compound  method  remark  d(I–H) at the transition state for the bond being cleaved [angstrom]  TS imaginary mode frequency with a frozen slab (absolute value) [cm⁻¹]  total net Bader charge of the adsorbed species in the TS geometry [e]  ZPE correction to the forward barrier [eV]
scission of surface-bound HI into adsorbed H and I on the Si-terminated (011) plane of PtSi (Miller indices referred to axes with b < a < c)  rev-vdW-DF2  the saddle is mainly another motion than the bond's breaking  1.75  21  -0.10  -0.03
the reaction HI* → H* + I* on Si-terminated tetragonal MoSi2(112)  rev-vdW-DF2  -  1.81  81  -0.18  -0.06
the reaction HI* → H* + I* on Si-terminated IrSi(011) (axes b < a < c)  rev-vdW-DF2  the saddle is mainly another motion than the bond's breaking  1.64  163  0.11  -0.01